{"formula": "niobium disilicide", "sg": "P3₂12, No. 153", "case": "V_Nb (q = 0), niobium-rich, 27 atoms/cell", "xc": "DFT (r2SCAN)", "remark": "doubtful: it includes the strain energy of another functional's geometry", "energy of formation [eV]": 4.28}
{"formula": "Si3AsP2", "case": "sheet", "xc": "DFT-LDA", "remark": "doubtful", "electron affinity [eV]": 4.13}
{"formula": "ordered AlSe₀.₅S₀.₅", "sg": "P6₃mc, No. 186", "case": "nanosheet, 2-layer", "xc": "DFT-LDA", "remark": "doubtful", "electron affinity [eV]": 4.19}
{"formula": "(101)-oriented cupric oxide surface", "sg": "P4₂/mmc, No. 131", "case": "5.0 Å slab", "xc": "PBE+D3(BJ)", "DOS near EF (about ±0.2 eV) [states/eV per atom]": 0.600}
{"formula": "(112̄0)-oriented wurtzite zinc telluride surface", "case": "8.6 Å slab", "xc": "DFT (PBEsol)", "electron affinity [eV]": 3.24, "experiment": "ZnTe (cubic, F-43m): electron affinity = 3.5 eV"}
{"formula": "(112̄0)-oriented ZnSiSb₂ surface", "sg": "P3m1, No. 156", "case": "4.3 Å slab", "xc": "DFT-LDA", "electron affinity [eV]": 4.32}
{"formula": "WTaS₃Se", "sg": "P3m1, No. 156", "case": "S_W (q = 0), 24-atom supercell", "xc": "r2SCAN+rVV10", "DOS near EF (about ±0.4 eV) [states/eV per atom]": 0.477}
{"formula": "(112̄0)-oriented lithium gallium selenide surface", "sg": "R3m, No. 160", "case": "16.2 Å slab", "xc": "PET-OMAD-S+D3(BJ) (machine-learned potential)", "surface energy σ [J m-2]": 0.47}
{"formula": "(112̄0)-oriented AuAgI₂ surface", "sg": "R3m, No. 160", "case": "6.8 Å slab", "xc": "DFT (PBEsol)", "remark": "doubtful: the cells may differ in a second way, such as a distortion that only some of them made, so their differences needn't come from the stated change", "ionisation energy [eV]": 5.59}
{"formula": "zinc blende boron nitride", "xc": "DFT (r2SCAN)", "a-axis length [Å]": 3.613, "crystallographic density Dx [g/cm^3]": 3.494, "average nearest-neighbor distance ⟨dNN⟩ [Å]": 1.565, "min. internuclear distance [Å]": 1.565, "experiment": "a = 3.615 Å (zinc blende, high-pressure form), density = 3.5 g/cm³ (cubic (zincblende), X-ray lattice constant)"}
{"formula": "(110)-oriented chalcopyrite silver gallium sulfide surface", "sg": "I4̄2d, No. 122", "case": "6.0 Å slab", "xc": "DFT (PBEsol)", "average nearest-neighbor distance ⟨dNN⟩ [Å]": 2.279, "slab thickness between the outermost nuclei [Å]": 4.776, "min. internuclear distance [Å]": 2.169}
{"formula": "CdHg4Te5", "sg": "I-4m2", "case": "(100) surface, 7.1 Å film", "xc": "PBEsol+D3", "surface energy σ [J m-2]": 0.39}
{"formula": "ScPb₂NbO₆", "sg": "Amm2, No. 38", "case": "N_O (next to 1 Nb, 1 Pb and 1 Sc), with 8.33% nitrogen", "xc": "DFT (PBE)", "a-axis length [Å]": 8.221, "b-axis lattice constant [Å]": 5.873, "unit cell dimension c [Å]": 5.997, "doped-site bond distance d_avg, averaged over the 3 nearest neighbours [Å]": 2.212, "relative change in volume per atom [%]": 0.663}
{"formula": "(110)-oriented zircon-type ZrSiO₄ surface", "case": "4.7 Å slab", "xc": "DFT (PBEsol)", "ionisation energy [eV]": 7.81}
{"formula": "(001)-oriented indium niobate surface", "sg": "P2/c, No. 13", "case": "5.2 Å slab", "xc": "HSE06@PBE", "computed E_gap [eV]": 4.41}
{"formula": "HfSSe", "sg": "Cm", "case": "sheet, 2 layers", "xc": "PBE+D3(BJ)", "ionisation energy [eV]": 5.67}